Calculated properties

Compound	Space group	Case	Method	EA [eV]
orthorhombic Mg3S2Se (010) surface	No. 71	thickness t = 10.6 Å	PBEsol	2.93